Calculated properties

In6TeS2Se3, sheet by DFT (PBE) (remark: doubtful: the cell and its end members may not have kept one structure) -> enthalpy of mixing from the two-dimensional end members In2TeSe and In2SSe of the same structure type -6.832 meV per atom